Simulation summary

[r2SCAN] B4 Fe4 Hf1 (P4_2/nmc): formation energy = -0.29 eV/atom
[r2SCAN] Ir3 Ru1 Ti4 (Fmmm): formation energy = -0.88 eV/atom
[r2SCAN] Cu9 Se8 (R3m): formation energy = -0.18 eV/atom
[r2SCAN+rVV10] K3PrDy2Te6 (C2/m): formation energy = -1.66 eV/atom
[r2SCAN] LiPaGeS4 (Imma): formation energy = -1.27 eV/atom
[r2SCAN] Cu1 In3 Mg2 (Cmcm): formation energy = -0.05 eV/atom
[r2SCAN] Ag3 Si1 Y2 (Fmmm): formation energy = -0.39 eV/atom
[r2SCAN] As1 In2 Pd6 (P-62m): formation energy = -0.50 eV/atom
[r2SCAN] Na4PaU3N8 (R-3m): formation energy = -1.31 eV/atom
[r2SCAN+rVV10] C10H18N8S2 (C2/c): formation energy = -0.01 eV/atom
[r2SCAN] Y3Rh4Zn4 (Immm): formation energy = -0.65 eV/atom
[r2SCAN+rVV10] K2CaGeCl6 (R3): formation energy = -2.03 eV/atom
[r2SCAN] Cu2 Gd1 O4 Y1 (P-3m1): formation energy = -2.54 eV/atom
[r2SCAN] Al1 Hf2 Ni2 (P4/mbm): formation energy = -0.59 eV/atom
[r2SCAN] YMnInS3 (Pnma): formation energy = -1.41 eV/atom
[r2SCAN] As2 Pd5 Y1 (Immm): formation energy = -0.66 eV/atom
[r2SCAN+rVV10] Ba2 Cl17 P1 Zr6 (I4/m): formation energy = -2.27 eV/atom
[r2SCAN+rVV10] Bi2 Ga1 Rb3 (Ibam): formation energy = -0.43 eV/atom
[r2SCAN] Dy2Ni2Al (Immm): formation energy = -0.56 eV/atom
[r2SCAN] Mg1 Ni7 P2 (I4/mmm): formation energy = -0.38 eV/atom
[r2SCAN] Ga3 Pt4 Sn1 Y2 (P-4m2): formation energy = -1.00 eV/atom
[r2SCAN] Ga3 Ir2 Ni1 (P-3m1): formation energy = -0.38 eV/atom
[r2SCAN] Ag1 Be1 F4 Tl1 (P2_1/m): formation energy = -2.42 eV/atom
[r2SCAN] Ba2 Pd4 Sn3 Y1 (P-4m2): formation energy = -0.80 eV/atom